{"formula": "Hf4TiC5", "sg": "R-3m", "case": "compare: mixture", "xc": "LDA against the same mixture relaxed again", "ΔE_LDA vs. competing-phase mixture [meV/atom]": 28}
{"formula": "Y3Se3S", "sg": "I4_132", "case": "compare: mixture", "xc": "LDA against the same mixture relaxed again", "ΔE_LDA vs. competing-phase mixture [meV/atom]": 26}